Simulation summary

Crystal  Symmetry  Case  Method  Remark  Conduction-band effective mass [mₑ]  experiment
tetragonal TiSn2Ba3O9  P4/mmm  +1.6% (100) biaxial strain  BLYP  -  0.21  -
orthorhombic ordered Sn0.5Si0.5ZrO4  Cmm2  -  DFT-PBEsol  -  1.31  -
trigonal GaCu2ScO4  P312  +3% (0001) biaxial strain  DFT-PBEsol  -  0.62  -
alpha-Si3N4  -  +1.6% (0001) biaxial strain  GFN1-xTB (tight binding)  -  0.84  Si3N4 (amorphous): electron mass = 0.5 m_e (film, approximate value)
rhombohedral AlGa6P2As5  R3m  [0001] axis strained uniaxially by -2%  DFT-PBEsol  -  0.08  -
Mg6ZnSe7  R-3m  -  DFT-PBE  -  0.31  -
rhombohedral BiCsF4  R-3m  at p = 3 GPa  DFT-r2SCAN  doubtful  1.26  -
monoclinic ordered Ba0.5Sr0.5Hf0.5Ti0.5O3  Cm  [001] axis strained uniaxially by -1%  DFT-PBE  -  0.68  -
monoclinic ordered Rb0.5Li0.5F  C2/c  [100] axis strained uniaxially by +1.6%  PBE+D3(BJ)  -  0.55  -
Al3AsSb2  P3m1  -  DFT (LDA)  -  0.08  -
orthorhombic InY2N3  Immm  -  LAK  -  0.41  -
trigonal Hf3SnO8  P3m1  -  SCAN  -  1.00  -